Computed values

[r2SCAN+rVV10 shifted to the HSE06 gap] K2NpPuBr8 in P-1: real part of the refractive index at 589 nm with the electric field 33° off the a axis = 1.70, refractive index at 589 nm for light polarized at 40° to b = 1.78, RI at 589 nm (23° from the c axis) = 1.82
[r2SCAN shifted to the HSE06 gap] Sr2LaSbO6 in R-3, No. 148: refractive index perpendicular to the c axis at 589 nm = 1.93, index of refraction for c-polarized light (589 nm) = 1.89
[r2SCAN+rVV10 shifted to the HSE06 gap] SrAcAlS4 in P21/m: refractive index n along [010] at λ = 589 nm = 2.29, real part of the refractive index at 589 nm with the electric field 46° off the a axis = 2.31, RI at 589 nm (28° from the c axis) = 2.34
[r2SCAN shifted to the HSE06 gap] CaPuGe2O7 in C2, No. 5: RI at 589 nm (10° from the c axis) = 1.79, refractive index nearly perpendicular to (100) at a wavelength of 589 nm = 1.81, refractive index at 589 nm for light polarized at 14° to b = 1.84
[r2SCAN shifted to the HSE06 gap] CaSn(OH)2Br2 in P3m1: refractive index perpendicular to the c axis at 589 nm = 2.09, index of refraction for c-polarized light (589 nm) = 2.18
[r2SCAN shifted to the HSE06 gap] Sr4AlRuO8 in Cmmm, No. 65: refractive index at 589 nm for light polarized along a = 2.38, refractive index n along [010] at λ = 589 nm = 2.19, index of refraction for c-polarized light (589 nm) = 2.37
[r2SCAN+U shifted to the HSE06 gap] MnAl6Si4O19 in P2_1/m, No. 11: refractive index at 589 nm normal to the ab plane = 1.78, refractive index at 589 nm for light polarized along a = 1.88, refractive index n along [010] at λ = 589 nm = 1.92
[r2SCAN shifted to the HSE06 gap] Cs4CdZnPb2 in C2/m, No. 12: RI at 589 nm (33° from the c axis) = 3.18, real part of the refractive index at 589 nm with the electric field 34° off the a axis = 4.08, refractive index n along [010] at λ = 589 nm = 2.66
[r2SCAN shifted to the HSE06 gap] Ba3MgTa2O9 in P-3m1, No. 164: refractive index perpendicular to the c axis at 589 nm = 2.08, index of refraction for c-polarized light (589 nm) = 2.06
[r2SCAN shifted to the HSE06 gap] NaY2OsO6 in P2_1/c, No. 14: RI at 589 nm (10° from the c axis) = 2.15, refractive index n along [010] at λ = 589 nm = 2.20, refractive index nearly perpendicular to (100) at a wavelength of 589 nm = 2.22
[r2SCAN shifted to the HSE06 gap] Rb2PuSi3O9 in P63/m: refractive index perpendicular to the c axis at 589 nm = 1.62, index of refraction for c-polarized light (589 nm) = 1.67
[r2SCAN+U shifted to the HSE06 gap] gamma-CoV2O6 in P-1: RI at 589 nm (26° from the c axis) = 2.50, refractive index at 589 nm for light polarized at 21° to b = 2.53, real part of the refractive index at 589 nm with the electric field 14° off the a axis = 2.73
[r2SCAN shifted to the HSE06 gap] Na2TlPuO6 in P2_1/c, No. 14: refractive index nearly perpendicular to (100) at a wavelength of 589 nm = 2.29, RI at 589 nm (5° from the c axis) = 2.34, refractive index n along [010] at λ = 589 nm = 2.39
[r2SCAN+U shifted to the HSE06 gap] TiPO4 in Pnma: refractive index at 589 nm for light polarized along a = 1.84, refractive index n along [010] at λ = 589 nm = 1.77, index of refraction for c-polarized light (589 nm) = 1.86
[r2SCAN shifted to the HSE06 gap] K2U3O8(TeO3)2 in P-1, No. 2: RI at 589 nm (10° from the c axis) = 1.87, real part of the refractive index at 589 nm with the electric field 47° off the a axis = 1.96, refractive index at 589 nm for light polarized at 35° to b = 2.00
[r2SCAN shifted to the HSE06 gap] CsLu(SeO4)2 in P-3: refractive index perpendicular to the c axis at 589 nm = 1.64, index of refraction for c-polarized light (589 nm) = 1.65